With LDA, we obtain for ordered AlP₀.₅As₀.₂₅Sb₀.₂₅ [P-4m2, tetragonal] a formation energy per atom of -0.42 eV per atom.
With LDA, we obtain for Sc₂SbTe [P4/mmm, tetragonal] (remark: without LO-TO splitting) a highest-frequency Γ mode without LO–TO splitting of 232 cm⁻¹.
With r2SCAN, we obtain for V₃Mo₂ [Fmmm, orthorhombic] a cell volume per atom of 14.1 Å3/atom.
Calculations on Cs₂Al₂As₂S [C2/m, monoclinic] with mBJ yield a hole effective mass (harmonic mean over directions) of 0.659 m_e.
With SevenNet-0 (machine-learned potential), we obtain for LiRuBr₄ [I-4, tetragonal] a cell volume per atom of 30.8 Å3/atom.
With PBEsol, we obtain for ZnHgGe2O6 [R3] (remark: without LO-TO splitting) a highest-frequency Γ mode without LO–TO splitting of 694 cm⁻¹.
With r2SCAN, we obtain for ordered Mg₀.₄Zn₀.₆Se₀.₈Te₀.₂ [R3m, rhombohedral] a formation energy per atom of -0.97 eV per atom.
Calculations on Sc₂Rh₂Zn [Immm, orthorhombic] with r²SCAN+rVV10 (remark: doubtful: it includes the strain energy of another functional's geometry) yield a formation energy per atom of -0.81 eV per atom.
With PBEsol, we obtain for MgCu₄P₂ [P4₂/mnm, tetragonal] (-1.6% (001) biaxial strain) a softest optical mode frequency at q = 0 (negative if unstable) of 87.38 cm⁻¹.
Calculations on Sn2Si3C4Ge [R3m] (at 4.5 GPa) with HSEsol yield a computed E_gap of 0.00 eV.
Calculations on Y₃ScPt₄Sb₄ [P-43m, cubic] with PET-OMAD-S (machine-learned potential) yield a formation energy per atom of -1.22 eV per atom.
Calculations on CuGePS [R3m, rhombohedral] (+1.12% shear deformation between [1-100] and [11-20]) with PBEsol yield a N(E) within ~0.2 eV of E_F of 0.085 states/eV per atom, a strain-induced change in total energy of 0.252 meV per atom and a shear stress component of 0.401 GPa.
With PBEsol, we obtain for ordered CdBe₂S₂.₅Se₀.₅ [R3m, rhombohedral] a softest optical mode frequency at q = 0 (negative if unstable) of 35.11 cm⁻¹, an average high-frequency dielectric constant of 5.970 and a polarization-averaged long-wavelength refractive index of 2.443.
Calculations on Sr₂PbSiCl₂ [C2/c, monoclinic] with r2SCAN yield a mean interatomic distance between strontium and its 6 nearest neighbouring atoms of 3.077 Å and a mean interatomic distance between lead and its 6 nearest neighbouring atoms of 3.414 Å.
Calculations on NbZn₂Al [P4/mmm, tetragonal] with PBEsol yield a softest optical mode frequency at q = 0 (negative if unstable) of 157.3 cm⁻¹, a phonon-limited basal-plane resistivity at 300 K of 6.988 μΩ-cm, a phonon-limited electrical resistivity ρ_c at 300 K of 7.430 μΩ-cm, a total EPC strength λ of 0.135 and a mean free path of electrons at 300 K of 24.93 nm.
With PBEsol, we obtain for HgSnF₆ [R-3, rhombohedral] a softest optical mode frequency at q = 0 (negative if unstable) of 88.37 cm⁻¹.